| crystal | case | method | remark | result |
|---|---|---|---|---|
| gas-phase reaction ScEt3 + NH3 → ScEt2(NH2) + C2H6 | - | CCSD(T)//PBE0-D3(BJ) | not checked against measurements | ΔH_298K for the reaction -123.4 kJ/mol |
| gas-phase reaction Al(N(CH3)2)2(dmap) → AlH(N(CH3)2)(dmap) + CH3NCH2 | dmap: 1-dimethylamino-2-propoxide | CCSD(T)//PBE0-D3(BJ) | not checked against measurements | ΔH_298K of reaction 159.6 kJ/mol |
| gas-phase reaction Al(N(CH3)2)2Cp → AlCp + CH3N(CH3)N(CH3)CH3 | - | r2SCAN-D4//PBE0-D3(BJ) | not checked against measurements | ΔH_298K of reaction 278.9 kJ/mol |
| gas-phase reaction MoF5 → MoF4 + F | - | optB88-vdW//PBE0-D3(BJ) | - | ΔH_298K of reaction 455.6 kJ/mol |
| protolytic elimination of HCl from BCl$_3$ + HCOOH to form BCl$_2$OCHO in the gas phase | - | ωB97M-V//ωB97X-D3(BJ) | - | 298 K reaction enthalpy -15.5 kJ/mol; Gibbs free energy of reaction at 100 °C and 1 bar -13.4 kJ/mol; Gibbs free energy of reaction at 200 °C and 1 bar -12.5 kJ/mol; Gibbs free energy of reaction at 300 °C and 1 bar -11.8 kJ/mol; Gibbs free energy of reaction at 400 °C and 1 bar -11.0 kJ/mol |
| gas-phase ligand exchange Ru(C2H5)Cp(CO)2 + SiH2Cl2 → RuHCp(CO)2 + SiHCl2CH2CH3 | - | PBE0-D3(BJ)//ωB97X-D3(BJ) | not checked against measurements | 298 K reaction enthalpy -85.4 kJ/mol |
| the gas-phase reaction AlCl3 + H2S → AlCl2(SH) + HCl | - | ωB97M(2)//PBE0-D3(BJ) | not checked against measurements | ΔH_298K for the reaction 40.4 kJ/mol |
| gas-phase reaction Ti(MeCp)(OiPr)3 → Ti(MeCp)H(OiPr)2 + Me2CO | - | PBE0-D3(BJ) | not checked against measurements | ΔH_298K for the reaction 183.4 kJ/mol; molar reaction entropy Δ_rS_m at 298 K and 1 bar 186 J/(mol K) |